Calculated properties

When a neutral vacant N site (site 1 of 3) in Ga5AlN5P (R3, no. 146) (24-atom cell, from the pure elements) is calculated with DFT (LDA) (remark: doubtful: it includes the strain energy of another functional's geometry), the E_form is 3.5 eV.